Calculations on L12 Pt3Al with HSE06 hybrid DFT yield an average volume per atom of 14.6 Å^3/atom.